{"compound": "atomic C adsorbed on Ru(0001)", "method": "rev-vdW-DF2", "shortest bond from adsorbate C to surface Ru [Å]": 1.92}
{"compound": "CH₃NC(CH₃)NCH adsorbed on Ru/Si-terminated CsCl-type RuSi(110)", "method": "rev-vdW-DF2", "shortest bond from adsorbate C to surface Ru [Å]": 2.09, "shortest bond from adsorbate N to surface Si [Å]": 1.83, "shortest bond from adsorbate N to surface Ru [Å]": 2.17, "longest C-N bond length within the adsorbate [Å]": 1.46, "C-C bond length within the adsorbate [Å]": 1.50}
{"compound": "CF adsorbed on bare RuAl(110)", "system": "coverage 1.00 per nm², intact", "method": "vdW-DF2", "remark": "at best metastable, as a reacted form is lower in r2SCAN+rVV10", "shortest bond from adsorbate C to surface Ru [Å]": 1.96}
{"compound": "1,3-dimethylimidazol-2-ylidene adsorbed on bare RuO2(110)", "system": "non-dissociative adsorption, θ = 0.85 nm⁻²", "method": "r2SCAN+rVV10", "remark": "the slab's magnetism is unchecked; the slab's magnetism is probably much exaggerated", "shortest bond from adsorbate C to surface Ru [Å]": 2.09, "largest change in C-N bond length on adsorption [Å]": 0.012, "largest change in C-H bond length on adsorption [Å]": 0.012}